DFT results

We ran rigid-ion Morse (force field) on Ba4ZnO5 in I4 (remark: doubtful: it relaxed to a cell whose proportions differ from the given one's by over 8%) and found that its minimum optical phonon frequency ω_min at the Γ point (imaginary modes negative) is -108.3 cm⁻¹. When VSi in P213, #198 is calculated with DFT-PBEsol, the formation enthalpy is -0.53 eV atom⁻¹. We ran DFT (r2SCAN) on BaCaSnO4 in Cmc21, #36 and found that its volume per atom is 15.2 Å3/atom. We ran DFT-PBEsol on FePtGa2 in P4/mmm, #123 and found that its average DOS within approximately ±0.2 eV of the Fermi level is 0.434 states/eV per atom, its Fermi-surface average of v_F is 3.996 10⁵ m/s, its spin polarisation near the Fermi level is -8.69 % and its maximum spin magnetic moment on a single atom is 0.558 μ_B. When YSc2Si4 in Immm is calculated with PET-OMat-S (machine-learned potential) (remark: without LO-TO splitting), the ω_max(Γ) is 455 cm⁻¹. We ran DFT (LDA) on ReIr3 in P63/mmc, #194 (remark: doubtful) and found that its average DOS within approximately ±0.2 eV of the Fermi level is 0.781 states/eV per atom. We ran rev-vdW-DF2 on Hg4SnS4Te in R3m, #160 (remark: doubtful) and found that its average DOS within approximately ±0.2 eV of the Fermi level is 0.266 states/eV per atom. When NiLi6 in R-3m, #166 is calculated with DFT-PBEsol, the average DOS within approximately ±0.2 eV of the Fermi level is 0.436 states/eV per atom. When Ba2MnSe4 in Fmmm (-1% uniaxial strain along [100]) is calculated with PBEsol+DMFT (remark: not the ground state), the long-time d-shell moment in the paramagnet (maximum over sites) is 3.483 μ_B and the largest instantaneous d-shell moment m_inst is 3.666 μ_B. When Sr4CaZn in P4/mmm, #123 (-2.4% (001) biaxial strain) is calculated with hybrid DFT (HSE06), the theoretical band gap is 0.00 eV. We ran DFT-PBEsol on a two-dimensional crystal of ordered In0.75Ga0.25Te (uniaxial Δa/a_0 = +1.5% at fixed transverse dimensions, with a the shortest lattice vector) and found that its strain energy E_s is 1.226 meV atom⁻¹ and its uniaxial membrane stress (negative in compression) is 0.695 N/m. When Mn2CoPt2Fe3 in Amm2 is calculated with DFT (r2SCAN), the ρ_calc is 11.31 g/cm^3, the average nearest-neighbor distance ⟨d_NN⟩ is 2.536 Å, the unit cell dimension a is 4.174 Å, the unit-cell parameter b is 6.000 Å, the lattice parameter c is 8.518 Å and the average distance from the Fe site to its 12 nearest neighbors is 2.702 Å. When CsAuBr2 in P4/nmm, #129 is calculated with hybrid DFT (HSE06), the theoretical band gap is 1.76 eV. When C8H7SbS2 in P21, #4 is calculated with r²SCAN+D3(BJ), the electron effective mass is 1.15 m0. We ran DFT (LDA) on CuNb in Pm-3m, #221 and found that its formation enthalpy is 0.20 eV atom⁻¹. When PtHg7 in Fm-3m, #225 is calculated with rMS-RPBEl (remark: doubtful: it includes the strain energy of another functional's geometry), the formation enthalpy is 0.19 eV atom⁻¹.